DFT results

Q: What does SCAN give for HfSiO₄ [No. 141]?
A: The net magnetic moment μ is 0.00 μB/atom.

Task: estimate the r²SCAN result for a neutral Y vacancy in Y6Ir5 [Immm].
Answer: change in net spin moment caused by a single vacancy 0.00 Bohr magnetons

Q: What does r²SCAN give for the (20-21) surface of Ir2B3 [P63/mmc]?
A: The surface energy per unit area is 1.88 J/m2.

Task: estimate the r²SCAN result for KTi₄S₈ [No. 166].
Answer: atomic volume 24.8 Å^3/atom

Task: estimate the HSE result for La₈BiSc₇O₂₄ [No. 2].
Answer: atomic volume 13.7 Å^3/atom

Task: estimate the RPBE result for a (001) slab of LaMn₂Ge₂ [No. 139] (slab: large).
Answer: RPBE ΔE_ads(*S) -2.01 eV

Task: estimate the r2SCAN+rVV10 result for Tb₄InSe₃ [No. 139] (remark: 89% if the elements aren't told apart).
Answer: area fraction of the dominant facet family in the Wulff shape 60 %

Q: What does r2SCAN+rVV10 give for CaZnSn [No. 194]?
A: The rigidity modulus is 37 GPa and the elastic modulus (E) is 88 GPa.

Task: estimate the r²SCAN result for MoCo₂B₄ [No. 71].
Answer: computed band gap 0.00 eV

Q: What does HSEsol give for Zn₁₅Be₁₆SnTe₃₂ [No. 119]?
A: The net magnetic moment μ is 0.00 μB/atom.

Task: estimate the an optimally tuned hybrid with spin-orbit coupling result for GeSi₇ [No. 215].
Answer: computed band gap 0.92 eV

Q: What does r2SCAN+rVV10 give for a (100) slab of Na₂UTe₂O₁₀ [No. 12]?
A: The semilocal EA is 3.10 eV and the ionization potential (semilocal DFT) is 5.51 eV.